Calculated properties

formula	symmetry	theory	remark	ΔH_mix relative to Zr2Si2TeSe (P4mm) and Zr2Ge2TeSe (P4mm) [meV atom⁻¹]
ordered ZrSi0.5Ge0.5Te0.5Se0.5	Pmm2, No. 25	RPA@r²SCAN	-	1.628
ordered ZrSi0.75Ge0.25Te0.5Se0.5	Fmm2, No. 42	SG4	doubtful: it relaxed to a cell whose proportions differ from the given one's by over 8%	2.628